DFT results

Ti5Ni3Pd3Al in Imm2 / DFT-r2SCAN / maximum first-shell bond length around aluminum: 2.581 angstrom
Sr2LuInTe4 in P2/m / PET-OMat-S (machine-learned potential) / polycrystalline shear modulus in the Voigt-Reuss-Hill approximation: 20.41 GPa / Young's modulus E in the Hill approximation: 50.55 GPa / Poisson's ratio νH in the Hill approximation: 0.238 / longitudinal wave velocity of the polycrystalline aggregate: 3.213 km/s / polycrystalline shear wave velocity: 1.884 km/s / ΘD (elastic): 189.7 K